{"formula": "H loss from cyclo[C(CH3)CH2CH2CH2CH2]* to the surface, giving cyclo[C(CH3)CH2CH2CH2CH]* + H*, on Ir(111)", "xc": "harmonic transition-state theory on RPBE//rev-vdW-DF2", "log10 of the forward rate coefficient in s⁻¹ at 200 °C": 9.4, "log10 of the forward rate coefficient in s⁻¹ at 300 °C": 10.1, "log10 of the forward rate coefficient in s⁻¹ at 400 °C": 10.5, "log10 of the backward rate constant in site⁻¹ s⁻¹ at 300 °C and unit coverages": 6.5}